Formula	Space group	Case	Functional	Result
CaCuSn	F-43m	-	DFT-r2SCAN	shear modulus μ 17 GPa; Young modulus 47 GPa
cubic double perovskite barium magnesium tungstate	-	-	DFT-HSE06	theoretical band gap 4.35 eV
ZrPdSn	F-43m	-	DFT-r2SCAN	total magnetic moment per atom 0.00 Bohr magnetons per atom
RbAgHfSe3	Cmcm	(0 1 0) surface plane	r²SCAN+rVV10	surface energy σ 0.39 J/m2
CaHg4	I4/m	-	r²SCAN+rVV10	total magnetic moment per atom 0.00 Bohr magnetons per atom
Cs2GeSe3	C2/m	-	r²SCAN+rVV10	shear modulus μ 7 GPa; Young modulus 17 GPa
Rb2Mg2S3	C2/m	-	strained cells' levels (r²SCAN, without spin-orbit coupling)	DP constant for holes 2.4 eV
La2CdO4	Fd-3m	-	strained cells' stresses (r²SCAN)	longitudinal elastic constant supplied to AMSET 149 GPa